Simulation summary

[PET-OMat-S (machine-learned potential)] orthorhombic FeRhSc (space group Imma): ΔEf = -0.52 eV atom⁻¹
[DFT-PBEsol] tetragonal Ag₂La₂O₁₀Si₃ (space group I4/mmm), at the lattice parameters of Na₂La₂Si₃O₁₀: calculated bandgap energy = 1.16 eV
[DFT (LDA)] CdHgTe2 (space group P3m1), at 1 GPa: lowest Γ-point phonon frequency excluding acoustic modes (imaginary reported as negative) = 21.04 cm^-1
[MACE-MPA-0 (machine-learned potential)] trigonal As₂Ga₃Sb (space group P3m1): volume per atom = 25.7 Å³/atom